Simulation summary

Formula, System, Theory, Remark, ¹⁷O C_Q [MHz], EFG tensor asymmetry
amorphous InGaZnO₄ generated with a cooling rate of 270 K/ps, "O atom (bonded to 2 In and 1 Zn; 3.05 Å from the defect) at interstitial H (charge -1; as H on metal; nearest metals Ga at 1.6 Å, Ga at 2.3 Å, In at 2.5 Å, Ga at 3.0 Å and Ga at 3.2 Å)", r²SCAN, such values missed their lab check; a learned potential made the glass; usually not the lowest form at this charge, 5.95, 0.81